Computed values

At the DFT (PBEsol) level, SrGeF (R-3m) shows a θD^el of 330.4 K.
According to hybrid DFT (HSE06), NaCu3Se2 (No. 166) (remark: doubtful: it includes the strain energy of another functional's geometry) has an enthalpy of formation of -0.45 eV/atom.
According to hybrid DFT (HSE06), Y2Sn3Si2 (No. 12) has a calculated bandgap energy of 0.00 eV.
According to HISS, Ni4AgSe8 (No. 216) has a calculated bandgap energy of 0.00 eV.
At the DFT (PBEsol) level, ZrNiGe (No. 129) shows an electronic DOS in a window of about ±0.2 eV centered on the Fermi energy of 0.517 states/eV per atom.
According to mBEEF, scheelite-type BaWO4 (-1.2% [001] uniaxial strain) has an E_strained − E_unstrained of 0.557 meV per atom and a σ_uniaxial (tensile > 0) of -0.679 GPa.
According to vdW-DF, Hf2Zr2Se7Te (No. 6) (remark: doubtful: it includes the strain energy of another functional's geometry) has an enthalpy of formation of -1.35 eV/atom.
At the DFT (PBEsol) level, AgVI4 (No. 5) (remark: doubtful) shows an electron effective mass of 2.12 mₑ.
At the DFT (r2SCAN) level, W2Au10Zn3Pd (Amm2) (-1.5% biaxial strain in the (001) plane, other dimensions held) shows a calculated bandgap energy of 0.00 eV.
At the SevenNet-0 (machine-learned potential) level, AgZn2GaO4 (No. 121) (at p = 8 GPa) shows an atomic volume of 12.4 Å³ per atom.
According to GLLB-SC, Pb2Mg2SSe3 (No. 99) (at p = 4.5 GPa) has an electron effective mass of 0.36 mₑ.
According to DFT (PBEsol), PbTaNbO6 (No. 1) (remark: doubtful: it relaxed to a cell whose proportions differ from the given one's by over 8%) has an atomic volume of 14.7 Å³ per atom.
At the DFT (r2SCAN) level, Na4Cd4P2BiSb (Pm) shows an atomic volume of 25.2 Å³ per atom.
At the hybrid DFT (HSE06) level, TaPt3 (No. 221) ((110) plane strained biaxially by +2%, remaining dimensions unchanged) shows a calculated bandgap energy of 0.00 eV.
At the r²SCAN+D3(BJ) level, NbWS2Se2 (Pm) (-0.8% biaxial strain in the (001) plane) shows an electronic DOS in a window of about ±0.4 eV centered on the Fermi energy of 0.353 states/eV per atom, an E_strained − E_unstrained of 2.166 meV per atom and a ⟨σ∥⟩ (tension positive) of -2.016 GPa.
According to DFT (PBEsol), Nb2Fe3Co (P63/mmc) has an enthalpy of formation of -0.20 eV/atom.